Task: estimate the DFT-r2SCAN result for monoclinic NbMoO5(OH) (space group #4).
Answer: formation energy per atom -2.17 eV atom⁻¹

Task: estimate the r2SCAN+rVV10 result for Cs3CuTeS9 (space group Cmce).
Answer: formation energy per atom -0.64 eV atom⁻¹

Task: estimate the optB86b-vdW result for TaTe4 (space group P4/mcc).
Answer: formation energy per atom -0.24 eV atom⁻¹

Q: What does DFT-r2SCAN give for orthorhombic Zr6OsPb2 (space group #63)?
A: The formation energy per atom is -0.24 eV atom⁻¹.

Task: estimate the r2SCAN+rVV10 result for rhombohedral CsTlF2 (space group #166).
Answer: formation energy per atom -2.36 eV atom⁻¹

Q: What does DFT-r2SCAN give for orthorhombic BiTaOF6 (space group #67)?
A: The formation energy per atom is -2.99 eV atom⁻¹.

Q: What does DFT-r2SCAN give for orthorhombic CaMg2Ag (space group #62)?
A: The formation energy per atom is -0.21 eV atom⁻¹.

Task: estimate the DFT-r2SCAN result for BaMg4B5 (space group P4/mmm).
Answer: formation energy per atom -0.26 eV atom⁻¹